| compound | symmetry | system | theory | remark | highest zone-center phonon frequency [cm-1] |
|---|---|---|---|---|---|
| Li<sub>2</sub>SnGeSe<sub>4</sub> | #8 | - | SevenNet-0 (machine-learned potential) | doubtful: it relaxed to a cell whose proportions differ from the given one's by over 8%; without LO-TO splitting | 287 |
| Mo4CuGeC2 | P-6m2 | - | PBEsol | without LO-TO splitting | 629 |
| ZrIr2Co | P4/mmm | - | HISS+SOC | without LO-TO splitting | 236 |
| Sn<sub>5</sub>Se<sub>5</sub>S | #8 | - | PET-OMAD-S (machine-learned potential) | without LO-TO splitting | 178 |
| Zr2Ni3Cu3 | R32 | - | EAM (force field) | without LO-TO splitting | 302 |
| COSe | R3m | +4.5% biaxial strain in the (10-10) plane | SevenNet-l3i5+D3(BJ) (machine-learned potential) | without LO-TO splitting | 2055 |
| Ni4Ru3Al | Pmmm | - | MACE-MPA-0 (machine-learned potential) | without LO-TO splitting | 268 |
| ZrGe<sub>3</sub> | #63 | - | PBEsol | without LO-TO splitting | 266 |
| Rh<sub>7</sub>Zn | #225 | - | HSE12s | without LO-TO splitting | 258 |
| ScIn<sub>2</sub>Ga<sub>2</sub>N<sub>5</sub> | #71 | - | SevenNet-0 (machine-learned potential) | without LO-TO splitting | 522 |
| TiIrRhAl | I-4m2 | - | PET-MAD-S 1.6 (machine-learned potential) | without LO-TO splitting | 324 |
| V<sub>3</sub>HgN<sub>2</sub> | #194 | - | SevenNet-0 (machine-learned potential) | without LO-TO splitting | 500 |
| AuCu<sub>3</sub> | #129 | - | PBEsol | without LO-TO splitting | 245 |
| Mg<sub>6</sub>SnO<sub>8</sub> | #225 | - | MACE-MPA-0 (machine-learned potential) | without LO-TO splitting | 615 |
| In<sub>5</sub>AlN<sub>3</sub>P<sub>3</sub> | #156 | - | PET-OMAD-S (machine-learned potential) | without LO-TO splitting | 671 |
| C<sub>12</sub>H<sub>11</sub>Cl<sub>3</sub>CoN<sub>6</sub> | #2 | pressure: 2 GPa | r2SCAN+D3(BJ) | without LO-TO splitting | 3363 |
| Pb<sub>2</sub>Cd<sub>3</sub>SnTe<sub>6</sub> | #156 | - | PET-OMAD-S (machine-learned potential) | without LO-TO splitting | 136 |
| C<sub>8</sub>H<sub>4</sub>As<sub>2</sub> | #14 | pressure: 2 GPa | rVV10 | without LO-TO splitting | 3107 |
| In<sub>5</sub>N<sub>3</sub>As<sub>2</sub> | #5 | - | PBEsol | without LO-TO splitting | 506 |
| Nb<sub>6</sub>AlPb | #200 | - | PET-MAD-S 1.6 (machine-learned potential) | without LO-TO splitting | 280 |
| Cu2Cr3NbS8 | R-3m | - | SevenNet-0 (machine-learned potential) | without LO-TO splitting | 390 |
| NiCuZn<sub>2</sub>Se<sub>4</sub> | #121 | - | PET-OMat-S (machine-learned potential) | without LO-TO splitting | 237 |
| TiCrN | #129 | - | SevenNet-l3i5 (machine-learned potential) | without LO-TO splitting | 614 |
| CaGeBr<sub>6</sub> | #225 | - | PBEsol | without LO-TO splitting | 207 |